Computed values

Cr2 F12 K1 Tl3 V2 (P-4m2), neutral vacancy on the vanadium sublattice / DFT-r2SCAN / change in total supercell magnetisation on introducing a vacancy: 3.88 μ_B
In6 O12 W1 (R-3), neutral vacancy on the oxygen sublattice / DFT-r2SCAN / change in total supercell magnetisation on introducing a vacancy: 0.00 μ_B
Ge1 Sc1 Se3 (R-3), neutral vacancy on the selenium sublattice / HSE06+D3 / change in total supercell magnetisation on introducing a vacancy: 0.00 μ_B
Ag1 Hg1 K3 Sb2 (Pc), neutral vacancy on the silver sublattice / DFT-r2SCAN / change in total supercell magnetisation on introducing a vacancy: 1 μ_B
As1 Fe1 O4 (P3_121), neutral vacancy on the oxygen sublattice / r²SCAN+U / change in total supercell magnetisation on introducing a vacancy: 0.00 μ_B
Al2 N1 Ti6 (I4/mmm), neutral vacancy on the nitrogen sublattice / DFT-r2SCAN / change in total supercell magnetisation on introducing a vacancy: 1.64 μ_B
MgB16N16 (R3m), neutral N vacancy / DFT-r2SCAN / change in total supercell magnetisation on introducing a vacancy: 1 μ_B
K1 Rb1 Si2 (I4_1/acd), neutral vacancy on the potassium sublattice / DFT-r2SCAN / change in total supercell magnetisation on introducing a vacancy: 0.78 μ_B